Calculated properties

compound	system	theory	remark	result
MoS2/WS2/WS2 trilayer with AbA BaB AbA stacking (bottom to top)	sites lettered from the bottom, anions in capitals, strained to a common lattice	optB86b-vdW	not checked against measurements	spacing between the facing atomic planes of layers 1 and 2 (from the bottom) 3.067 Å; spacing between the facing atomic planes of layers 2 and 3 (from the bottom) 3.076 Å
vertical stack of 4 MoSe2 monolayers in the order AbA/CaC/AcA/CbC	sites lettered from the bottom, anions in capitals	optB86b-vdW	not checked against measurements	spacing between the facing atomic planes of layers 1 and 2 (from the bottom) 3.168 Å; spacing between the facing atomic planes of layers 2 and 3 (from the bottom) 3.175 Å; spacing between the facing atomic planes of layers 3 and 4 (from the bottom) 3.168 Å
4-layer stack of GaSe in AbbA BccB CaaC AbbA stacking	sites lettered from the bottom, anions in capitals	r2SCAN+rVV10	-	spacing between the facing atomic planes of layers 1 and 2 (from the bottom) 3.306 Å; spacing between the facing atomic planes of layers 2 and 3 (from the bottom) 3.300 Å; spacing between the facing atomic planes of layers 3 and 4 (from the bottom) 3.306 Å
4-layer stack of H-MoTe2 in AbA CaC AbA BcB stacking	sites lettered from the bottom, anions in capitals	optB86b-vdW	not checked against measurements	spacing between the facing atomic planes of layers 1 and 2 (from the bottom) 3.450 Å; spacing between the facing atomic planes of layers 2 and 3 (from the bottom) 3.451 Å; spacing between the facing atomic planes of layers 3 and 4 (from the bottom) 3.447 Å
5-layer stack of BN in Ab Bc Ca Ac Ca stacking	sites lettered from the bottom, anions in capitals	optB86b-vdW	not checked against measurements	spacing between the facing atomic planes of layers 1 and 2 (from the bottom) 3.259 Å; spacing between the facing atomic planes of layers 2 and 3 (from the bottom) 3.251 Å; spacing between the facing atomic planes of layers 3 and 4 (from the bottom) 3.263 Å; spacing between the facing atomic planes of layers 4 and 5 (from the bottom) 3.270 Å
3-layer WS2 slab with the stacking sequence AbA BcB CbC	sites lettered from the bottom, anions in capitals	rev-vdW-DF2	not checked against measurements	spacing between the facing atomic planes of layers 1 and 2 (from the bottom) 3.051 Å; spacing between the facing atomic planes of layers 2 and 3 (from the bottom) 3.056 Å
3-monolayer-thick GaS film stacked AbbA/BccB/CaaC from bottom to top	sites lettered from the bottom, anions in capitals	DFT (LDA)	not checked against measurements	spacing between the facing atomic planes of layers 1 and 2 (from the bottom) 3.017 Å; spacing between the facing atomic planes of layers 2 and 3 (from the bottom) 3.017 Å
4 ML WSe2 with layer sequence (AbA)(BcB)(CaC)(BcB)	sites lettered from the bottom, anions in capitals	DFT (LDA)	not checked against measurements	spacing between the facing atomic planes of layers 1 and 2 (from the bottom) 3.079 Å; spacing between the facing atomic planes of layers 2 and 3 (from the bottom) 3.086 Å; spacing between the facing atomic planes of layers 3 and 4 (from the bottom) 3.079 Å
stack of α-In2Se3-type In2S3 (fourfold side down), α-In2Se3-type In2S3 (fourfold side down) and α-In2Se3-type In2S3 (fourfold side up) (bottom to top) in AbBcA BcCaB CbAaC stacking	sites lettered from the bottom, anions in capitals	r2SCAN+rVV10	not checked against measurements; rough, as the gap is nearly or fully closed	spacing between the facing atomic planes of layers 1 and 2 (from the bottom) 2.982 Å; spacing between the facing atomic planes of layers 2 and 3 (from the bottom) 2.981 Å
a 3-layer stack of α-In2Se3 (fourfold side down) in AbBcA CbBaC AbBcA stacking	sites lettered from the bottom, anions in capitals	r2SCAN+rVV10	rough, as the gap is nearly or fully closed	spacing between the facing atomic planes of layers 1 and 2 (from the bottom) 3.092 Å; spacing between the facing atomic planes of layers 2 and 3 (from the bottom) 3.091 Å
WSe2/MoSe2/WSe2 trilayer with AbA BaB AbA stacking	sites lettered from the bottom, anions in capitals, strained to a common lattice	optB86b-vdW	not checked against measurements	spacing between the facing atomic planes of layers 1 and 2 (from the bottom) 3.181 Å; spacing between the facing atomic planes of layers 2 and 3 (from the bottom) 3.181 Å
stack of 5 MoS2 monolayers arranged as AbA CaC AcA CbC BcB	sites lettered from the bottom, anions in capitals	DFT (LDA)	not checked against measurements	spacing between the facing atomic planes of layers 1 and 2 (from the bottom) 2.896 Å; spacing between the facing atomic planes of layers 2 and 3 (from the bottom) 2.929 Å; spacing between the facing atomic planes of layers 3 and 4 (from the bottom) 2.898 Å; spacing between the facing atomic planes of layers 4 and 5 (from the bottom) 2.925 Å
4-layer stack of InSe in AbbA BccB CaaC AbbA stacking	sites lettered from the bottom, anions in capitals	DFT (LDA)	not checked against measurements	spacing between the facing atomic planes of layers 1 and 2 (from the bottom) 2.866 Å; spacing between the facing atomic planes of layers 2 and 3 (from the bottom) 2.867 Å; spacing between the facing atomic planes of layers 3 and 4 (from the bottom) 2.867 Å
4-layer stack of WSi2N4 in AbBcBbA BcCaCcB AbBcBbA BcCaCcB stacking	sites lettered from the bottom, anions in capitals	rev-vdW-DF2	not checked against measurements	spacing between the facing atomic planes of layers 1 and 2 (from the bottom) 2.996 Å; spacing between the facing atomic planes of layers 2 and 3 (from the bottom) 2.996 Å; spacing between the facing atomic planes of layers 3 and 4 (from the bottom) 2.996 Å
3-layer stack of MoSi2N4 in AbBcBbA CaAbAaC AcCbCcA stacking	sites lettered from the bottom, anions in capitals	DFT (LDA)	not checked against measurements	spacing between the facing atomic planes of layers 1 and 2 (from the bottom) 3.000 Å; spacing between the facing atomic planes of layers 2 and 3 (from the bottom) 2.855 Å